Calculated properties

1. Bi2TeI in R-3m, holes: HSE06 + spin-orbit coupling S (600 K, doping 1e+18 cm⁻³) 12 uV/K, S (600 K, doping 1e+19 cm⁻³) 14 uV/K, S (600 K, doping 1e+20 cm⁻³) 34 uV/K, S (600 K, doping 1e+21 cm⁻³) 15 uV/K
2. BaAg2GeSe3S in P1, holes: HSE06 + spin-orbit coupling S (600 K, doping 1e+18 cm⁻³) 465 uV/K, S (600 K, doping 1e+19 cm⁻³) 271 uV/K, S (600 K, doping 1e+20 cm⁻³) 106 uV/K
3. HoMgIn in P-62m, electrons: DFT-HSE06 S (600 K, doping 1e+18 cm⁻³) -22 uV/K, S (600 K, doping 1e+19 cm⁻³) -22 uV/K, S (600 K, doping 1e+20 cm⁻³) -22 uV/K, S (600 K, doping 1e+21 cm⁻³) -23 uV/K
4. Na3SbS4 in I-43m, electrons: r2SCAN + spin-orbit coupling S (600 K, doping 1e+18 cm⁻³) -643 uV/K, S (600 K, doping 1e+19 cm⁻³) -446 uV/K, S (600 K, doping 1e+20 cm⁻³) -260 uV/K, S (600 K, doping 1e+21 cm⁻³) -118 uV/K
5. NaGaGe2O6 in C2/c, holes: r2SCAN + spin-orbit coupling S (600 K, doping 1e+18 cm⁻³) 787 uV/K, S (600 K, doping 1e+19 cm⁻³) 589 uV/K, S (600 K, doping 1e+20 cm⁻³) 392 uV/K, S (600 K, doping 1e+21 cm⁻³) 205 uV/K
6. C14H16N14Zn in C2/m, holes: r2SCAN + spin-orbit coupling (remark: The holes are so heavy that they may hop rather than move in bands, which the calculation assumes) S (600 K, doping 1e+18 cm⁻³) 748 uV/K, S (600 K, doping 1e+19 cm⁻³) 550 uV/K, S (600 K, doping 1e+20 cm⁻³) 351 uV/K, S (600 K, doping 1e+21 cm⁻³) 145 uV/K
7. RuP3 in No. 2, p-type carriers: r2SCAN + spin-orbit coupling (remark: The undoped crystal's own electrons and holes change the coefficient by 10 μV/K or more up to 10¹⁸ per cm³ at 900 K, and the second set's often at heavier doping and lower temperature too. Those values hang on the gap, and on giving electrons and holes the same relaxation time. r2SCAN usually makes a gap too narrow. HSE06 gives these bands a gap of 1.91 eV) S (600 K, doping 1e+18 cm⁻³) 714 uV/K, S (600 K, doping 1e+19 cm⁻³) 516 uV/K, S (600 K, doping 1e+20 cm⁻³) 321 uV/K, S (600 K, doping 1e+21 cm⁻³) 144 uV/K
8. MgCuLaSe3 in No. 11, conduction electrons: HSE06 + spin-orbit coupling S (600 K, doping 1e+18 cm⁻³) -505 uV/K, S (600 K, doping 1e+19 cm⁻³) -309 uV/K, S (600 K, doping 1e+20 cm⁻³) -132 uV/K, S (600 K, doping 1e+21 cm⁻³) -53 uV/K